Simulation summary

When the vapor-phase elimination of atomic F from AlH2F to give AlH2 is calculated with r2SCAN-D4//ωB97X-D3(BJ) (remark: not checked against measurements), the bond dissociation energy at 0 K is 6.65 eV.
When a surface Ti atom (bonded to 7 Si, and to Cl of the adsorbate; 0.1 Å above the adsorbate-free surface's top heavy atom) beside reacted HCl (split into Cl (on Ti) and H (on Si and Ti)) on bare C54-TiSi2(001) (coverage 0.64 per nm²) is calculated with r2SCAN on r2SCAN+rVV10 geometries (remark: the thin slab distorts; the surface is metastable, as it has a lower form; includes a rearrangement of the slab; other products may be lower), the Bader charge of Ti (ground state) is 1.29 e and the Bader charge of Ti (with the core hole, counting its charge) is 0.90 e.
When gaseous SO2F2 (name: sulfuryl fluoride) is calculated with binary-encounter-Bethe (BEB) theory on Hartree-Fock orbitals with an ωB97M-V threshold (remark: not checked against measurements), the total electron-impact ionization cross section at 15 eV is 0.0634 Å², the total electron-impact ionization cross section at 20 eV is 0.581 Å², the total electron-impact ionization cross section at 30 eV is 2.35 Å², the total electron-impact ionization cross section at 50 eV is 4.60 Å², the total electron-impact ionization cross section at 70 eV is 5.63 Å² and the total electron-impact ionization cross section at 100 eV is 6.14 Å².
When a Ge DB backed by three Ge atoms near the Ge(001)/Al2O3 interface (at a depth of 0.5 Å in Ge, measured from interface 2 between its lower (001) face and Al2O3) is calculated with HSE06 (remark: one site in one model; this method failed its lab check on Si and SiC), the effective correlation energy U (charge 0) is 0.40 eV.
We ran rev-vdW-DF2 on the reaction Ti(N(CH3)2)2(NH2)Cl2* → Ti(N(CH3)2)2(NH)Cl2* + H* on N/Ti-terminated TiN(100) (remark: this method missed its lab check) and found that its activation barrier from the adsorbed reactant is 1.15 eV.
When tetragonal (P42/nmc) Hf0.5Zr0.5O2 with Al on 6.25% of the cation sites, compensating vacancies on 1.56% of the O sites and uncompensated vacancies on 1.56% of the O sites (stress-free, one quasi-random Hf15Zr15Al2O62 cell) is calculated with PBEsol (remark: not checked against measurements; the atoms moved further after the cell was relaxed, which leaves some stress), the shortest edge of the pseudocubic cell is 5.037 Å, the middle edge of the pseudocubic cell is 5.040 Å and the longest edge of the pseudocubic cell is 5.156 Å.
When dissociative electron ionisation of an isolated RhCl2Br molecule giving neutral RhClBr, Cl⁺ and 2 outgoing electrons is calculated with r2SCAN-D4//ωB97X-D3(BJ) (remark: not checked against measurements; a ground state's spin is unsure), the thermochemical threshold energy at 0 K is 15.41 eV.
When CH3C(O)2CHC(CH3)O* → acac* + O* on the Ru(10-11) surface (acac: acetylacetonate) is calculated with harmonic transition-state theory on optB88-vdW//rev-vdW-DF2 (remark: the same calculation in rev-vdW-DF2 missed its lab check on barriers), the log10 of the forward rate constant in s⁻¹ (200 °C) is 11.2, the log10 of the forward rate constant in s⁻¹ (300 °C) is 11.6, the log10 of the forward rate constant in s⁻¹ (400 °C) is 11.9 and the log10 of the backward rate constant in s⁻¹ (300 °C, per site at unit coverages) is 2.7.
We ran transition-state theory on HSE06-D3(BJ)//r2SCAN+rVV10 on the reaction O-Ti(OiPr)3* + O3 → O-Ti(OiPr)2(OCMe2-OOOH)* (oxidant's insertion; following O-H* + Ti(OiPr)4 → O-Ti(OiPr)3* + iPrOH; the grafted Ti is bonded to one O and one OH of the surface) on hydroxylated anatase TiO2(001) with 4.7 terminal OH/nm² (surface cell area 1.28 nm²) (remark: not checked against measurements; one determinant describes ozone poorly) and found that its log10 of the rate of crossing the barrier in s⁻¹ (from the gas at 1 Torr, per free site, 100 °C) is 1.6, its log10 of the rate of crossing the barrier in s⁻¹ (from the gas at 1 Torr, per free site, 200 °C) is 1.6, its log10 of the rate of crossing the barrier in s⁻¹ (from the gas at 1 Torr, per free site, 300 °C) is 1.7 and its log10 of the rate of crossing the barrier in s⁻¹ (from the gas at 1 Torr, per free site, 400 °C) is 1.8.
We ran r²SCAN on an ordered alloy with Si on 1 of 8 Al sites in AlN in P63mc (wurtzite structure, neutral Al7SiN8 cell of symmetry P3m1, in tension along [0001], other stresses relaxed) (remark: run without spin, though a magnetic state lies lower at the highest stress) and found that its shortest Al-N distance (among the unstrained crystal's neighbours, at the highest stress) is 1.88 Å, its longest Al-N distance (among the unstrained crystal's neighbours, at the highest stress) is 2.24 Å, its shortest Si-N distance (among the unstrained crystal's neighbours, at the highest stress) is 1.78 Å and its longest Si-N distance (among the unstrained crystal's neighbours, at the highest stress) is 1.88 Å.
When an N atom (bonded to N, and to Ir of the surface) of intact adsorbed N2 on Ir(111), with a quarter layer of O in fcc hollows (2×2) (coverage 0.98 per nm²) is calculated with r2SCAN ΔSCF on r2SCAN+rVV10 geometries, the core-level N 1s binding energy (from the Fermi level, calibrated to one measured line) is 400.61 eV.
We ran ωB97M-V//r2SCAN+rVV10 on the reaction Hf-O-H* + Sn(NMe2)4 → Hf-O-Sn(NMe2)3* + HNMe2 (next cycle's ligand exchange; following O-H* + HfCl4 → O-HfCl3* + HCl and then O-HfCl3* + H2O → O-HfCl2(OH)* + HCl and then O-HfCl2(OH)* + H2O → O-HfCl(OH)2* + HCl and then O-HfCl(OH)2* + H2O → O-Hf(OH)3* + HCl; the grafted Hf is bonded to one O and one OH of the surface) on SiO2(101) surface (α-cristobalite) bearing 4.9 OH/nm² as single silanols (surface cell area 1.63 nm²) (remark: not checked against measurements) and found that its adsorption energy before reaction (negative if bound) is -1.56 eV, its reaction energy (from the separated reactants to the separated products) is -1.09 eV, its reaction energy (from the separated reactants to the separated products, at the best site found) is -1.40 eV, its reaction energy (from the separated reactants to the adsorbed products, before desorption) is -2.34 eV and its desorption energy of the gaseous product is 1.25 eV.
We ran B2GP-PLYP-D3(BJ)//ωB97X-D3(BJ) on the gas-phase dissociative electron attachment e⁻ + Pt(MeCp)Me3 → Pt(MeCp)Me2 + CH3⁻ (remark: not checked against measurements) and found that its thermochemical threshold energy at 0 K is 2.35 eV.
We ran HSE06 on r2SCAN geometries on an O atom (bonded to 1 In, 1 Ga and 1 Zn; 3.11 Å from the defect) at an O vacancy holding two H (charge +2; as one H on metal and a hydroxyl; the missing O was bonded to 1 In, 1 Ga and 2 Zn; nearest metals In at 2.0 Å, Zn at 2.2 Å, Zn at 2.4 Å, Ga at 2.6 Å and Zn at 3.5 Å) in amorphous In-Ga-Zn oxide (In:Ga:Zn = 1:1:2) (remark: such values missed their lab check; a learned potential made the glass; includes a lasting rearrangement of the glass) and found that its quadrupole coupling C_Q of ¹⁷O is 4.70 MHz.
When an isolated system of one neutral platinum atom and one neutral mercury atom (most stable electronic state found, E = 0 for the dissociated atoms) is calculated with scalar-relativistic ωB97M-V (remark: not checked against measurements; lacks spin-orbit coupling, which matters here), the interaction energy (2 Å apart) is 2.998 eV, the interaction energy (2.2 Å apart) is 0.244 eV and the interaction energy (2.4 Å apart) is -0.639 eV.
When the reaction N-H* + SiH3(NiPr2) → N-SiH2(NiPr2)* + H2 (SiH3(NiPr2) = (diisopropylamino)silane) on amorphous Si3N4, surface groups: 4.3 NH2/nm² + 4.3 NH/nm² (1.16 nm² periodic slab, gas held at 10 Pa) is calculated with transition-state theory on HSE06-D3(BJ)//r2SCAN+rVV10 (remark: r2SCAN+rVV10 missed its lab check on sticking probabilities; a lower path may exist; its edge-sharing tetrahedra may be unusually reactive; one patch of a glass that a learned potential made; the slab has a lower form; with estimated vibrations), the log10 of the net rate per site in s⁻¹, ignoring competing reactions (150 °C) is -8.9, the log10 of the net rate per site in s⁻¹, ignoring competing reactions (250 °C) is -7.8, the log10 of the net rate per site in s⁻¹, ignoring competing reactions (350 °C) is -7.0 and the log10 of the net rate per site in s⁻¹, ignoring competing reactions (450 °C) is -6.4.
When a Ga atom (with a share of the trapped electrons; neighbours O at 1.92, 1.96, 2.03 and 2.18 Å; nearest metal Ga at 2.48 Å; 4.47 Å from the defect) at interstitial H (charge -1; as a hydroxyl; nearest metals Ga at 2.4 Å, Ga at 2.4 Å, In at 2.5 Å, In at 2.6 Å and Ga at 3.0 Å) in amorphous oxide of In and Ga in the atomic ratio 1:5 is calculated with LAK on r2SCAN geometries (remark: such values missed their lab check; a learned potential made the glass; metals trap two of the electrons, and in HSE06 such forms are almost never as stable as charge +1), the quadrupole coupling C_Q of ⁷¹Ga is -25.3 MHz and the field-gradient asymmetry η is 0.79.
When an isolated pair of neutral Al and Rb atoms (lowest electronic state found, classical scattering by the repulsive part of the potential, Rb striking Al at rest, by laboratory energy) is calculated with scalar-relativistic r2SCAN (remark: not checked against measurements), the nuclear stopping cross section (at 417 eV) is 595 eV Å², the nuclear stopping cross section (at 1250 eV) is 965 eV Å², the nuclear stopping cross section (at 4168 eV) is 1540 eV Å² and the nuclear stopping cross section (at 12503 eV) is 2120 eV Å².
We ran PBEsol on HfO2:Ba (Pca2₁, 9.38% cation-site substitution, 4.69% of O sites vacant for charge balance) (zero stress, one Hf29Ba3O61 SQS supercell, best unconstrained minimum-energy path found for switching 32 f.u.) (remark: not checked against measurements; a more distorted form of the stress-free polar phase is lower) and found that its switching barrier is 3.2 meV per formula unit.
We ran ωB97X-D3(BJ) on gaseous NbF4(NHMe)⁺ (doublet, cation of: tetrafluoro(methylamido)niobium) (remark: the ion is at best metastable) and found that its Hirshfeld charge on the Nb atom is 1.27 e, its Hirshfeld charge on each F atom is -0.16 e, its Hirshfeld charge on the methylamido ligand is 0.37 e, its Hirshfeld spin population on the Nb atom is 0.03, its Hirshfeld spin population on each F atom is 0.00 and its Hirshfeld spin population on the methylamido ligand is 0.95.
When gaseous Co(NO) (name: nitrosylcobalt) is calculated with binary-encounter-Bethe (BEB) theory on Hartree-Fock orbitals with an ωB97M-V threshold (remark: not checked against measurements; its ionization threshold is unsure; Hartree-Fock's electronic state may differ from DFT's; a ground state's spin is unsure; spin-contaminated; lacks the spin-orbit correction), the total electron-impact ionization cross section at 10 eV is 0.333 Å², the total electron-impact ionization cross section at 12 eV is 0.755 Å², the total electron-impact ionization cross section at 15 eV is 1.41 Å², the total electron-impact ionization cross section at 20 eV is 2.44 Å², the total electron-impact ionization cross section at 30 eV is 4.08 Å² and the total electron-impact ionization cross section at 50 eV is 5.55 Å².
When the first transition state in the aqueous cleavage of the Si-N bond of Si(NH2)(OH)2-NHSiH3 (a cluster model of silicon nitride) by water (3 further explicit waters, in pure water, associative path; at this point: Si-O forms and 2 H transfers) is calculated with ωB97M-V/SMD//B3LYP-D4, the Si-N Wiberg bond order (bond to the leaving group) is 0.76, the intrinsic atomic orbital charge on the central Si is 1.80 e, the intrinsic atomic orbital charge on the leaving N is -1.19 e and the Si-O Wiberg bond order (forming bond) is 0.39.
We ran rev-vdW-DF2 on an ordered monolayer of the thiol C6H5F9S (R-SH → RS* + H*, R = 1H,1H,2H,2H-perfluorohexyl, H* on a surface anion) on bare (111) surface of Cu2O (coverage 2.15 molecules nm⁻², 2 per surface cell) (remark: a non-stoichiometric surface may be more stable; includes a rearrangement of the surface) and found that its number of gauche bonds in the tails is 0 per cell, its mean number of bonds to the surface is 2 per molecule and its mean bond length from the molecule's S to the surface's Cu is 2.17 Å.
We ran r2SCAN-D4//ωB97X-D3(BJ) on the gas-phase dissociative electron attachment e⁻ + MoMe6 → MoMe5⁻ + CH3 (remark: not checked against measurements) and found that its thermochemical threshold energy at 0 K is -0.16 eV.
We ran HSE06 on Co on Ti's site in cubic SrTiO3 in Pm-3m and found that its distance from the Co atom to its nearest neighbour, O (charge 0) is 1.88 Å, its displacement of the Co atom from the lattice site (charge 0) is 0.00 Å, its distance from the Co atom to its nearest neighbour, O (charge -1) is 1.94 Å, its displacement of the Co atom from the lattice site (charge -1) is 0.00 Å, its distance from the Co atom to its nearest neighbour, O (charge -2) is 2.03 Å and its displacement of the Co atom from the lattice site (charge -2) is 0.00 Å.
When gaseous Al(GeH3)Cl (name: chloro(germyl)aluminium) is calculated with ωB97M-V//ωB97X-D3(BJ) (remark: not checked against measurements), the adiabatic ionization energy is 6.69 eV.
When an isolated system of one neutral sodium atom and one neutral silver atom (collision treated classically, repulsive wall only, lowest state found, as a function of relative translational energy) is calculated with scalar-relativistic Hartree-Fock (remark: not checked against measurements), the momentum-transfer cross section (at 100 eV) is 3.55 Å², the momentum-transfer cross section (at 300 eV) is 2.07 Å², the momentum-transfer cross section (at 1000 eV) is 1.02 Å² and the momentum-transfer cross section (at 3000 eV) is 0.482 Å².
We ran r2SCAN-D4//ωB97X-D3(BJ) on the exchange reaction SiH3N(CH3)2(g) + Al(CH3)2Cl(g) → SiH2ClN(CH3)2(g) + AlH(CH3)2(g) (remark: not checked against measurements; the saddle lies below the separated products) and found that its activation enthalpy at 298 K (from separated reactants, singlet path) is 32.2 kJ/mol.
We ran PBE0-D3(BJ)//ωB97X-D3(BJ) on the gas-phase dissociation ZrH(NHMe)3 → ZrH(NHMe)2 + NHMe (remark: not checked against measurements) and found that its bond dissociation energy at 0 K is 3.95 eV.
We ran r²SCAN on an extra Mo atom in amorphous W36Si14N50 (relaxed from the largest voids, mean over sites) (remark: a learned potential made the glass) and found that its Bader charge of Mo (at the easiest hop's saddle) is 1.26 e, its Bader volume of Mo (at the easiest hop's saddle) is 15.0 Å³, its magnetic moment of Mo (at the easiest hop's saddle) is 0.6 μB and its distance from Mo to its nearest atom (at the easiest hop's saddle) is 2.01 Å.
When the gas-phase reaction WOF4(NMe3) → WOF4 + NMe3 is calculated with PBE0-D3(BJ), the W-N distance to the leaving ligand in the reactant is 2.500 Å, the total Wiberg-Mayer bond order to the leaving ligand is 0.21, the relaxed force constant of the bond that breaks is 74 N/m, the Bader charge on the leaving ligand in the reactant is 0.12 e and the electronic dissociation energy to unrelaxed fragments is 137 kJ/mol.
We ran PBEsol on rescaled r2SCAN geometries on an unsupported Ø 0.61 nm nanowire with [001] axial orientation, made of tetragonal Al3Ti in I4/mmm (D022 structure, 16 atoms per repeat, as Al12Ti4, 300 K, current along the wire) (remark: not checked against measurements; partly reconstructed from the ideal cut) and found that its ballistic conductance is 1.94 G₀, its ballistic conductance per cross-sectional area is 0.516 ×10¹⁵ S/m², its ratio to the bulk's ballistic conductance per area is 1.03, its ratio to the bulk's conductivity (at the same constant relaxation time) is 0.418 and its share of the ballistic conductance in the majority spin channel is 45 %.